Calculated properties

Compound; Space group; Functional; Electronic permittivity; Refractive index; Birefringence; Reflectance below the gap; Electronic polarisability [Å³ per formula unit]
Sr6TeSe3S2; C2/m; HSE06 hybrid DFT; 4.64; 2.15; 0.008; 0.134; 47.8